First-principles data

formula	space group	system	functional	remark	result
free-standing rock-salt (Fm-3m) MgO(100) slab with 8 cation layers	-	cell: 2×2, cell area: 35 Å², HF uptake: 4 per face per cell	LDA on r²SCAN+rVV10 geometries	not checked against measurements; sensitive to the arrangement of H	magnitude of the difference between its faces' vacuum levels 0.00 eV
underdense amorphous InGaZnO4 of density 4.75 g/cm³	-	O vacancy holding one H (charge +1)	DFT (r2SCAN)	not checked against measurements; a learned potential made the glass; with the core hole its sign may differ; some sites include a lasting rearrangement of the glass	scatter (1σ) of the initial-state O 1s binding-energy shift (among 24 sites, each averaged over the O within 4 Å of the defect, relative to the same atoms without it) 0.12 eV
α-cristobalite SiO2(101) with 4.9 single silanols per nm²	-	reaction O-Ni(C5H5)* + H2O → O-Ni(OH)* + CpH (co-reactant's ligand exchange; following O-H* + NiCp2 → O-Ni(C5H5)* + CpH; the grafted Ni is bonded to one O of the surface), 1.63 nm² cell	transition-state theory on HSE06-D3(BJ)//r²SCAN+rVV10	r2SCAN+rVV10 missed its lab check on barriers; a higher saddle may lie on the way; the products lie above the transition state	log10 of the rate of crossing the barrier in s⁻¹ (from the gas at 1 Torr, per free site, 100 °C) -4.5; log10 of the rate of crossing the barrier in s⁻¹ (from the gas at 1 Torr, per free site, 200 °C) -3.2; log10 of the rate of crossing the barrier in s⁻¹ (from the gas at 1 Torr, per free site, 300 °C) -2.3; log10 of the rate of crossing the barrier in s⁻¹ (from the gas at 1 Torr, per free site, 400 °C) -1.7; log10 of the rate constant of crossing the barrier in s⁻¹ (from the adsorbed state, 100 °C) -2.9; log10 of the rate constant of crossing the barrier in s⁻¹ (from the adsorbed state, 200 °C) 0.4
reaction Mo((CH3)3CNH)((CH3)3CN)N* + H* → Mo((CH3)3CN)N* + (CH3)3CNH2* on Mo/N-terminated β-Mo2N(001)	-	-	rev-vdW-DF2	this method puts whole depositions too far uphill; the program warned about an electronic state	reaction energy (each species adsorbed separately) 0.82 eV
m-HfO2	-	Sr substitutional on Hf next to F in an interstitial position, charge -3, atom: O with 3 Hf at 1.97 to 2.85 Å, 1 O at 2.39 Å, 1 F at 2.41 Å and 1 Sr at 2.41 Å, 2.4 Å from the defect	DFT (r2SCAN)	-	Bader charge of O (ground state) -1.28 e; change in the Bader charge of O (from the perfect crystal) 0.01 e
diamond cubic Si	Fd-3m	Au on Si's site next to S on Si's site, charge +1, spin 1, about C3v symmetry, nucleus: Si with 3 Si at 2.33 to 2.34 Å and 1 Au at 2.40 Å, 2.4 Å from the atom with the most spin, mean of 3 alike	DD-PBE0 on HSE06 geometries	the ground state is unsure	net spin on the atom (in its Voronoi cell) 0.240 electrons
a single Au adatom on monolayer MoS2 under 1.5% of biaxial tension	-	-	transition-state theory on r²SCAN+rVV10	this method missed its lab check on barriers; the prefactor is assumed, and may be tenfold off; only a scale, as the barrier is under 3 kT	rate per path of hopping in the easiest direction (25 °C) 3.9e+11 s⁻¹; rate per path of hopping in the easiest direction (100 °C) 8.5e+11 s⁻¹; rate per path of hopping in the easiest direction (250 °C) 2.3e+12 s⁻¹; rate per path of hopping in the easiest direction (400 °C) 4.1e+12 s⁻¹
amorphous In-Zn oxide (In:Zn = 2:1)	-	O atom (bonded to 4 In; to 3 In without the defect; 2.58 Å from the defect) at an O vacancy holding two H (charge 0; as two H on metals; the missing O was bonded to 3 In and 1 Zn; nearest metals In at 2.0 Å, In at 2.1 Å, In at 2.4 Å, Zn at 2.7 Å and In at 3.3 Å)	DFT (r2SCAN)	not checked against measurements; a learned potential made the glass; with the core hole its sign may differ	initial-state O 1s binding-energy shift (relative to its element's mean in the defect-free film) 0.17 eV; initial-state O 1s binding-energy shift (relative to the same atom without the defect) 0.09 eV